Calculated properties

crystal, symmetry, method, principal component of the electric field gradient at the cadmium site [×10²¹ V/m²], EFG asymmetry parameter η at the Cd site, principal component of the electric field gradient at the phosphorus site [×10²¹ V/m²], EFG asymmetry parameter η at the P site
Cd₂P₂Se₆, C2/m, r2SCAN+rVV10, -1.92, 0.44, -0.034, 0.39